Calculated properties

- CsICl<sub>2</sub> (cesium dichloroiodide) in R-3m, #166, (11-20) face, 15.0 Å thin film: PBE+D3(BJ) (remark: doubtful: it includes the strain energy of another functional's geometry) surface energy 0.2 J/m²
- RuNiGe4 in R-3m, (11-20) surface, 4.1 Å film: r2SCAN meta-GGA calculated band gap 0.0 eV
- ordered W<sub>0.4</sub>Mo<sub>0.6</sub> in C2/m, #12: MACE-MPA-0 (machine-learned potential) volume 16 Å³ per atom
- ZrMoN<sub>2</sub> in P-6m2, #187: PET-MAD-S 1.6 (machine-learned potential) lowest optical phonon at the zone centre (negative if imaginary) 173.3 cm⁻¹
- ordered Sc<sub>0.5</sub>Al<sub>0.5</sub>Hf<sub>1.5</sub>Zr<sub>0.5</sub>N in P3m1, #156: SevenNet-l3i5 (machine-learned potential) volume 17 Å³ per atom
- Cd2Zn3S3Se2 in Cm, As substituting for S (next to 4 Zn), 1 in 9: HSE06 hybrid DFT calculated widest gap near the Fermi level 1.715 eV, calculated gap between filled and empty levels 0.000 eV
- Hg2SeS in P-4m2: DFT (PBEsol) density 7.834 g/cm³, mean distance to the nearest neighbour 2.582 Å, mean distance from S to its 4 nearest neighbours 2.560 Å, mean distance from Se to its 4 nearest neighbours 2.647 Å
- In3Al2P3As2 in R3m, (11-20) surface, 4.1 Å film: DFT (PBE) electron affinity 3.6 eV